First-principles data

In the lab, SnO (P4/nmm) shows a smallest direct gap of 2.5 eV. When SnO (tin(II) oxide) [Pmn21] is calculated with HSE06, the calculated Eg (direct) is 2.77 eV.
We ran HSE06 on alpha-Cs2CdI4 [P21/m] and found that its calculated Eg (direct) is 3.77 eV.